First-principles data

cubic BaFeO<sub>3</sub> in Pm-3m by r2SCAN+U → electronic density of states at the Fermi level N(E<sub>F</sub>) 0.171 per eV per atom